Simulation summary

Within r²SCAN+rVV10, one HF molecule in amorphous C₉₆H₅₄ (a-C:H, [H] = 36 at.%) (at one cell's bottleneck, in a ring of 24 C atoms, centred 1.69 Å from the nearest atom of the undisturbed glass, closest contact H to C 1.76 Å, at the transition state) (remark: the glass is a bond-switching model) is found to have a harmonic wavenumber of the guest with the glass held still (highest mode) of 3270 cm-1, a harmonic wavenumber of the guest with the glass held still (2nd highest mode) of 730 cm-1, a harmonic wavenumber of the guest with the glass held still (3rd highest mode) of 570 cm-1, a harmonic wavenumber of the guest with the glass held still (4th highest mode) of 360 cm-1 and a harmonic wavenumber of the guest with the glass held still (5th highest mode) of 150 cm-1.

Within LDA, wurtzite AlN with Sc on 33.3% of the cation sites ((0001) film at +3% biaxial strain, one quasi-random Al32Sc16N48 cell, uniform polarization reversal through the layered hexagonal structure) (remark: the same calculation in r2SCAN+rVV10 missed its lab check; real films switch at far lower fields) is found to have an intrinsic coercive field from the path's steepest slope (forward) of 4.5 MV/cm and an intrinsic coercive field from the path's steepest slope (backward) of 4.3 MV/cm.

Within ωB97X-D3(BJ), gaseous NbF4Cl⁻ (doublet, anion of: chlorotetrafluoroniobium) is found to have a largest F-Nb-F angle of 127 degrees.

cubic silicon (Si) (Fd3̄m) (in compression along [110], other stresses relaxed) was studied in r²SCAN, where its true compressive stress (at 0.8% compressive strain) equals 1.42 GPa, its true compressive stress (at 2% compressive strain) equals 3.64 GPa, its true compressive stress (at 4% compressive strain) equals 7.58 GPa, its true compressive stress (at 6% compressive strain) equals 11.8 GPa, its true compressive stress (at 8% compressive strain) equals 16.1 GPa and its true compressive stress (at 10% compressive strain) equals 19.9 GPa.

Within scalar-relativistic PBE0, the isolated neutral Ta–Bi diatomic system (lowest electronic state found, head-on collision, by centre-of-mass energy) (remark: not checked against measurements) is found to have a distance of closest approach (at 300 eV) of 1.036 Å, a distance of closest approach (at 1000 eV) of 0.786 Å and a distance of closest approach (at 3000 eV) of 0.592 Å.

One HCl molecule in compacted SiO₂ glass was studied in r²SCAN on r²SCAN+rVV10 geometries (remark: not checked against measurements; the glass is a bond-switching model; for the intact gas, which may also react with the glass), where its solution energy at the lowest site (from the free gas, negative if bound, median over 5 cells) equals 0.24 eV.

the equilibrium [FeCl₂(H₂O)₄](aq) + Cl⁻(aq) ⇌ [FeCl₃(H₂O)₃]⁻(aq) + H₂O was studied in r²SCAN-D4/SMD//B3LYP-D4 with 12 explicit outer waters (remark: the same calculation in ωB97M-V/SMD missed its lab check; the method's mean absolute error on like measurements is 1.9 log units), where its log10 of the binding constant at 25 °C equals -2.1.

One H2 molecule in amorphous Ga2O3 (at one cell's bottleneck, in a ring of 5 Ga and 5 O atoms, centred 1.83 Å from the nearest atom of the undisturbed glass, closest contact H to O 1.72 Å, at the transition state) was studied in r²SCAN+rVV10 (remark: a learned potential made the glass; bonds of the glass change; for the intact gas, which may also react with the glass), where its harmonic wavenumber of the guest with the glass held still (highest mode) equals 4030 cm-1, its harmonic wavenumber of the guest with the glass held still (2nd highest mode) equals 1030 cm-1, its harmonic wavenumber of the guest with the glass held still (3rd highest mode) equals 1010 cm-1, its harmonic wavenumber of the guest with the glass held still (4th highest mode) equals 890 cm-1 and its harmonic wavenumber of the guest with the glass held still (5th highest mode) equals 790 cm-1.

Within r²SCAN, an O atom (bonded to 2 In and 2 Zn; 2.78 Å from the defect) at an O vacancy (charge +2; the missing O was bonded to 1 In, 1 Ga and 2 Zn; nearest metals Zn at 2.0 Å, Zn at 2.3 Å, In at 2.6 Å, Ga at 2.6 Å and In at 3.3 Å) in amorphous In-Ga-Zn oxide (In:Ga:Zn = 3:1:2) (remark: such values missed their lab check; a learned potential made the glass) is found to have a quadrupole coupling C_Q of ¹⁷O of -2.37 MHz and a field-gradient asymmetry η of 0.88.

Within DD-PBE0, H interstitial in amorphous In-Ga-Zn-O (In:Ga:Zn = 2:3:1) (174-atom sample no. 3, Fermi level at the conduction band minimum, against ½H2) (remark: a learned potential made the glass; the activation energy is too high, to judge by measurements) is found to have a lowest formation energy plus long-range migration barrier (charge +1) of 0.93 eV.

Within B3LYP-D4/C-PCM with no outer waters, the aqueous [Mn(HO₂)₂(H₂O₂)(OH)(H₂O)₂] complex (octahedral, quintet, ligand bound by 2 O and 1 OH, protonated at O ×3 and coordinated O; ligand, in any protonation state: peroxide) is found to have a highest harmonic wavenumber of 3833 cm-1.

Within PW6B95-D3(BJ)//ωB97X-D3(BJ), the gas-phase ligand exchange TaI5 + Al(C2H5)3 → Ta(C2H5)I4 + Al(C2H5)2I (remark: not checked against measurements; the saddle lies below the separated products) is found to have an activation enthalpy at 298 K (from separated reactants, singlet path) of -51.1 kJ/mol.

An O atom (bonded to 2 In and 2 Zn; 2.77 Å from the defect) at interstitial H (charge -1; as H on metal; nearest metals Zn at 1.6 Å, Ga at 1.9 Å, Zn at 2.7 Å, Zn at 3.0 Å and Zn at 3.6 Å) in a-InGaZnO₄ was studied in r²SCAN (remark: not checked against measurements; a learned potential made the glass; usually not the lowest form at this charge; without the cell's charged background, about 0.2 eV higher per unit of positive charge; with the core hole its sign may differ), where its initial-state O 1s binding-energy shift (relative to its element's mean in the defect-free film) equals 0.02 eV and its initial-state O 1s binding-energy shift (relative to the same atom without the defect) equals -0.34 eV.

Cl on the C site in 4H-silicon carbide (4H polytype, charge 0, spin 1/2, on the hexagonal site of C, about Cs symmetry, nucleus: Si with 4 C at 1.88 to 1.91 Å and 1 Si at 2.64 Å, 2.64 Å from the atom with the most spin, mean of 2 alike) was studied in PBEsol on HSE06 geometries (remark: the isotropic part lacks core polarization), where its isotropic ²⁹Si hyperfine coupling a equals -26.0 MHz and its axial ²⁹Si hyperfine coupling b (A∥ = a + 2b) equals -1.41 MHz.

Within r²SCAN-D4//ωB97X-D3(BJ), the gas-phase bond fission of AsBr₂ yielding AsBr + Br (remark: not checked against measurements) is found to have a bond dissociation energy at 0 K of 2.71 eV.

the loss of NCO from SiCl₃(NCO) to give SiCl₃ in the gas phase was studied in CCSD(T)//ωB97X-D3(BJ) (remark: not checked against measurements), where its bond dissociation energy at 0 K equals 5.13 eV.

the isolated neutral Cl–Sr diatomic system (lowest electronic state found, classical scattering by the repulsive part of the potential, Sr striking Cl at rest, by laboratory energy) was studied in scalar-relativistic r²SCAN (remark: not checked against measurements), where its nuclear stopping cross section (at 347 eV) equals 605 eV Å², its nuclear stopping cross section (at 1041 eV) equals 1060 eV Å², its nuclear stopping cross section (at 3472 eV) equals 1670 eV Å² and its nuclear stopping cross section (at 10415 eV) equals 2400 eV Å².

Within ωB97X-D3(BJ), gaseous Ni(acac) (name: (acetylacetonato)nickel) is found to have a Ni-O distance (center to ligand) of 1.877 Å and a O-Ni-O angle of 107 degrees.

Within ωB97M-V//ωB97X-D3(BJ), electron-impact cracking of HfCl(OH) gas to HfCl⁺ + OH + 2e⁻ (remark: not checked against measurements; the spin-orbit correction may lower a closed shell slightly too much; spin-contaminated) is found to have a thermochemical threshold energy at 0 K of 12.75 eV.

TaHCl₄_ads → TaCl₄_ads + H_ads on aluminum-terminated Al₃Ta(110) was studied in harmonic transition-state theory on optB88-vdW//rev-vdW-DF2 (remark: the same calculation in rev-vdW-DF2 missed its lab check on barriers; the program warned about an electronic state), where its log10 of the backward rate constant in s⁻¹ (300 °C, per site at unit coverages) equals 8.9.

the reaction Ru(Me-amd)2* + O* → Ru(Me-amd)* + CH3NC(CH3)(O)NCH3* on Ru(0001) (Me-amd: N,N'-dimethylacetamidinate) was studied in harmonic transition-state theory on rev-vdW-DF2 (remark: this method missed its lab check on barriers; the saddle is only one stage's, and another may be higher; the barrier may be too low, as DFT didn't follow the whole path; DFT didn't follow the whole path), where its log10 of the forward rate constant in s⁻¹ (200 °C, per site at unit coverages) equals -10.5, its log10 of the forward rate constant in s⁻¹ (300 °C, per site at unit coverages) equals -6.2, its log10 of the forward rate constant in s⁻¹ (400 °C, per site at unit coverages) equals -3.1 and its log10 of the backward rate constant in s⁻¹ (300 °C, per site at unit coverages) equals 5.3.

an H-occupied O vacancy in amorphous In-Zn oxide with In:Zn = 1:2 (Fermi level at the conduction band minimum, against ½O2 and ½H2) was studied in HSE06 (remark: a learned potential made the glass; not checked against measurements; some of its traps are shallow in r2SCAN, and may ionise in a larger cell), where its standard deviation over sites of the formation energy (charge -1) equals 0.50 eV.

a supported Sn_6 cluster on bare α-Al₂O₃(0001) (lowest form found, unreacted with the surface) was studied in GGA-PBEsol (remark: the same calculation in r2SCAN+rVV10 missed its lab check; the program warned about an electronic state), where its binding energy per atom against free atoms (positive if bound) equals 3.25 eV.

Within B2GP-PLYP-D3(BJ)//ωB97X-D3(BJ), Mo(PF₃)₂⁻ formation through loss of neutral PF₃ in DEA to gaseous Mo(PF₃)₃ (remark: not checked against measurements) is found to have a thermochemical threshold energy at 0 K of 1.05 eV.